Simulation summary

Crystal, Symmetry, System, Theory, Remark, Result
Sc₄TiIn₅, "P4/mmm, tetragonal", "(110) surface, 6.6 Å film", r²SCAN, -, γ_surf 1.09 J/m2
ZrFe₄Al₈, "I4/mmm, tetragonal", "neutral Zr_Fe, 26-atom cell, from the pure elements", HSE06, doubtful: it includes the strain energy of another functional's geometry, E_form 2.87 eV
ZrTa₈Nb₂, -, "(001)-oriented slab, about 7 Å thick (on the ordered crystal's own axes), with Hf for the outermost Ta", PBEsol, -, work function φ 3.67 eV
LuSb₂O₄Cl, "P4/mmm, tetragonal", "N_O, 1 in 16", HSE06, -, calculated largest energy gap near the Fermi level 1.397 eV; calculated highest occupied to lowest unoccupied eigenvalue gap 0.000 eV
Li₃UO₄, "I4/mmm, tetragonal", "(100) surface, 6.7 Å film", r²SCAN, doubtful: it includes the strain energy of another functional's geometry, γ_surf 0.85 J/m2
WPtNi₂, "I4̄m2, tetragonal", -, HSE06, -, calculated energy gap 0.00 eV
6R-TaS2, R3m, "Au substituting for Ta (site 1 of 2), 1 in 8", r2SCAN+rVV10, -, average DOS within approximately ±0.4 eV of the Fermi level 0.489 states/eV per atom
Ca₄Zn₄As₃PH₄, "Cm, monoclinic", -, r²SCAN, -, ρ 4.027 g/cm³; mean distance to the closest neighbouring atom 2.065 Å; lattice parameter along the a axis 20.65 Å; unit-cell parameter b 4.090 Å; c-axis lattice parameter 7.084 Å; lattice angle β of the conventional cell 110.1 deg